We ran r2SCAN-D4//ωB97X-D3(BJ) on the gas-phase dissociative ionization e⁻ + MoEtCl → MoCl + C2H5⁺ + 2 e⁻ (remark: not checked against measurements) and found that its Eth (thermochemical, 0 K) is 10.66 eV. We ran PBE0-D3(BJ) on gaseous Mg(CF3)Cl and found that its Mg-C bond distance, center to ligand is 2.133 Å, its Mg-Cl bond distance, center to ligand is 2.172 Å, its intrinsic atomic orbital charge on the central Mg is 1.50 e and its Q_Bader of the central Mg is 1.65 e. We ran LAK on r2SCAN geometries on an O atom (bonded to 3 In and 1 Zn; 3.03 Å from the defect) at interstitial H (charge -1; as a hydroxyl; nearest metals In at 2.3 Å, In at 2.7 Å, Zn at 2.8 Å, In at 2.8 Å and Zn at 3.0 Å) in amorphous In-Zn oxide (In:Zn = 1:1) (remark: such values missed their lab check; a learned potential made the glass; it may ionize in a larger cell; metals trap two of the electrons, and in HSE06 such forms are almost never as stable as charge +1; includes a lasting rearrangement of the glass) and found that its C_Q (e²qQ/h) of ¹⁷O is -1.92 MHz. When the reaction Ru(dmbd)(CO)3 → Ru(dmbd)(CO)2* + CO (Ru(dmbd)(CO)3 = tricarbonyl(2,3-dimethylbutadiene)ruthenium) on Si(100) (2×1) reconstructed surface with every dimer atom capped by one H (surface cell area 1.18 nm²) is calculated with r2SCAN+rVV10 (remark: this method missed its lab check on barriers), the ETS − EIS, with the adsorbed state as initial state (IS) is 1.69 eV and the ΔE‡ relative to the separated reactants is 1.14 eV. We ran r2SCAN ΔSCF on r2SCAN+rVV10 geometries on a Hf atom (in Cl2HHfS; bonded to 2 Cl and S, and to 2 O of the surface) of the adsorbed product of the step O-HfCl3* + H2S → O-HfCl2(SH)* + HCl (earlier: HfCl4 binds at O-H and loses Cl as HCl) on α-cristobalite SiO2(101) surface with 4.9 single silanol groups per nm² (surface concentration Γ = 0.61 nm⁻²) (remark: not checked against measurements; the product may have lower forms; less sure for a transition metal in a compound) and found that its XPS chemical shift of Hf 4f7/2 vs. Hf bonded to 4 Cl in HfCl4(g) is -1.29 eV, its initial-state part of BE(Hf 4f7/2) − BE(4f7/2 of Hf bonded to 4 Cl in HfCl4 gas) is -0.61 eV and its electronic relaxation part of the hafnium 4f7/2 XPS shift, referenced to Hf attached to 4 Cl in HfCl4 vapour is -0.68 eV. We ran HSE06 on an O vacancy with added H near the interface of amorphous HfO2 on amorphous In2O3 (1.0 Å into the amorphous HfO2 from interface 1) (remark: one site in one model; a lower structure may be missing; the passivant doesn't stay bonded at the defect; a nearby site is lower; a lower state of another sort isn't counted; its depth differs with its charge; not checked against measurements) and found that its dissociation energy for release of a free H atom, EF = E_VBM of a-In2O3 is 5.35 eV, its H binding energy with EF at midgap of a-In2O3 (free-atom reference, positive = bound) is 4.33 eV and its binding energy Eb referenced to an isolated H atom, positive for a bound state, for the Fermi level at the conduction band minimum of amorphous In2O3 is 3.32 eV. We ran r2SCAN+rVV10//rev-vdW-DF2 on SiH3N(CH3)2_ad → SiH2N(CH3)2_ad + H_ad on δ-Ni2Si (100) (Ni-terminated, axes b < a < c) (remark: the same calculation in rev-vdW-DF2 missed its lab check; it probably has a faster way to split) and found that its ETS − EIS, with the adsorbed reactant as initial state is 0.13 eV and its transition-state level on the energy profile, with the gas-phase reactant as zero is -2.43 eV. We ran RPBE//r2SCAN+rVV10 on the reaction AsH3(g) → AsH2* + H* (dissociative adsorption) at the two atoms of one dimer (bare Si and bare Si) on clean Si(001)-(2×1) with one top-layer As neighbour that is not bonded to the reaction site, at the nearest like site (2.36 nm² supercell) (remark: not checked against measurements; the adsorbed state is at another site) and found that its adsorption energy before reaction (negative if bound) is -0.45 eV.